Computed values

CaGeSc in P4/nmm was studied in r2SCAN meta-GGA, where its volume equals 24.9 Å3/atom.